DFT results

gamma-MgH2 [Pbcn], started as Pca21 by PET-OMAD-S (machine-learned potential) => elastic Debye temperature 697.5 K
kesterite Cu2ZnSnSe4 [I-4], +2% biaxial strain in the (001) plane by DFT-r2SCAN => energy relative to the unstrained cell 4.107 meV/atom, mean in-plane stress, positive in tension 1.389 GPa
In3Y2SbTe6 [Cm] by DFT-HSE06 => calculated band gap 0.82 eV
HfCu4Au [F-43m] by DFT-PBEsol => phonon-limited resistivity at 300 K 28.0 μΩ cm